WC-type NbN(11-20) surface, 7.3 Å slab by PBE+SOC → work function φ 3.68 eV; vs experiment: NbN (phase not stated): work function 3.92 eV
InSc2BN4(010) surface [Cm], 6.9 Å slab by PBEsol (remark: doubtful: the cells may differ in a second way, such as a distortion that only some of them made, so their differences needn't come from the stated change) → CBM depth below vacuum 2.57 eV
HfZr5C2N4 [Pm] by r2SCAN → V/N 12.3 Å3/atom
SnGe4STe4 [R3m] by WC → direction-averaged hole mass mh (harmonic mean) 0.088 m0